Simulation summary

Calculations on Ta3NbO5 (Cm) (on the lattice of Ta3NbN5) with OFR2 yield a N(E) within ~0.2 eV of E_F of 0.333 states/eV per atom.
Calculations on cubic perovskite potassium manganese chloride (-2% (111) biaxial strain) with r²SCAN+rVV10 (remark: doubtful) yield an average electron effective mass of 5.17 m₀.
Calculations on MgBe4SSe4 (R3m, #160) (+3% (10-10) biaxial strain) with HSE06 yield a computed smallest direct gap of 3.381 eV.
With HISS+SOC, we obtain for Sc2TaC2 (C2/c, #15) (-2% (001) biaxial strain) a computed band-gap energy of 0.00 eV.
With vdW-DF-cx, we obtain for VAu (P4/mmm, #123) a net magnetization of 0.00 Bohr magnetons per atom.
Calculations on Co4NiVS8 (R3m, #160) with MACE-MPA-0 (machine-learned potential) yield a second-order elastic constant C44 of 39.72 GPa, a Voigt-Reuss-Hill Poisson ratio ν_VRH of 0.332, a longitudinal wave speed c_L in a polycrystal of 6.011 km/s, a transverse elastic wave velocity in the polycrystal of 3.013 km/s and a Debye temperature derived from elastic moduli of 409.4 K.
Calculations on LiAgC2 (P-6m2) with HSE06 yield a computed smallest direct gap of 3.185 eV.
Calculations on Nb4GaC2 (R-3m) (-1% uniaxial strain along [11-20]) with HSE06 yield a N(E) within ~0.2 eV of E_F of 0.362 states/eV per atom.
Calculations on InAl4AsSb4 (I-4, #82) (at 1 gigapascals) with BLYP+D3 yield a computed band-gap energy of 0.97 eV.
Calculations on NbReS3Se (P3m1) with rVV10 yield a second-order elastic constant C13 of 25.54 GPa, a second-order elastic constant C33 of 54.99 GPa, a second-order elastic constant C44 of 17.14 GPa, a maximum local spin moment of 0.507 μ_B and a Voigt-Reuss-Hill Poisson ratio ν_VRH of 0.383.
Calculations on NpCuNO (P4/nmm, #129) with PBEsol yield a heat of formation of -1.04 eV/atom.
Calculations on a 2D sheet of ordered PbS0.5Se0.5 (in-plane strain: -0.8%, biaxial) with HSEsol yield a computed smallest direct gap of 1.779 eV.
With PBEsol, we obtain for NiCo6Al (P4/mmm, #123) a bulk elastic modulus of 217 GPa.
With BEEF-vdW, we obtain for KHCl2 (R-3m, #166) a computed smallest direct gap of 5.165 eV.
Calculations on Y5LiIn4 (P4/mmm, #123) (at 2 gigapascals) with CHGNet 0.3.0 (machine-learned potential) (remark: doubtful: it relaxed to a cell whose proportions differ from the given one's by over 8%) yield a mean atomic volume of 25.5 Å³ per atom.
Calculations on CeCoNiAs2 (P4/nmm, #129) with SevenNet-l3i5 (machine-learned potential) yield a heat of formation of -0.83 eV/atom.